Computed values

TiMoSi3C5 [P3m1], +2% biaxial strain in the (0001) plane
functional: LDA (VWN)
electronic density of states near the Fermi level (within about 0.2 eV): 0.325 states/eV per atom

TaRu [P4/nmm, tetragonal]
functional: LAK
electronic density of states near the Fermi level (within about 0.2 eV): 0.684 states/eV per atom
mean Fermi speed: 3.956 10⁵ m/s

NbCu2Al [P4mm, tetragonal]
functional: LDA (VWN)
electronic density of states near the Fermi level (within about 0.2 eV): 0.351 states/eV per atom
mean Fermi speed: 5.887 10⁵ m/s

CaMn2As2 [P-3m1, trigonal], (0001) plane strained biaxially by +2%
functional: LDA
remark: not the ground state
electronic density of states near the Fermi level (within about 0.2 eV): 1.339 states/eV per atom
near-EF spin polarization: -38.76 %
largest local magnetic moment (spin contribution): 3.782 μ_B